non-polar orthorhombic (Pbcn) Hf0.5Zr0.5O2 with Sr on 3.12% of the cation sites and Ta on 6.25% of the cation sites (stress-free, one quasi-random Zr15Hf14Ta2SrO64 cell) was studied in r²SCAN+rVV10, where its effective coordination number of tantalum equals 5.7, its mean bond length of tantalum atoms equals 1.992 angstrom, its effective coordination number of hafnium equals 5.8, its mean bond length of hafnium atoms equals 2.081 angstrom, its effective coordination number of zirconium equals 5.7 and its mean bond length of zirconium atoms equals 2.094 angstrom.